Simulation summary

When Zr2PtNiSi4 (Pm, No. 6) is calculated with DFT (PBE), the shortest distance from Ni to its first shell of neighbours is 2.408 Å and the longest distance from Ni to its first shell of neighbours is 2.733 Å.
When PtNi3GeSi3 (Pm, No. 6) is calculated with DFT (PBEsol), the shortest distance from Ni to its first shell of neighbours is 2.239 Å and the longest distance from Ni to its first shell of neighbours is 2.819 Å.
We ran DFT (PBEsol) on PtNi3Si4 (Pm) and found that its shortest distance from Ni to its first shell of neighbours is 2.224 Å and its longest distance from Ni to its first shell of neighbours is 2.820 Å.
We ran DFT-LDA on ZrTiNi2Si4 (Pm, No. 6) and found that its shortest distance from Ni to its first shell of neighbours is 2.321 Å and its longest distance from Ni to its first shell of neighbours is 2.586 Å.